{"compound": "monoclinic GaBa12Si3S20", "space_group": "Pm", "method": "r2SCAN+rVV10", "bandgap pressure coefficient αP [meV/GPa]": -8.5, "theoretical band-gap deformation potential dE_g/d ln V [eV]": 0.38, "theoretical logarithmic volume derivative of the minimum direct bandgap [eV]": 0.27, "bulk modulus under hydrostatic loading [GPa]": 45.1}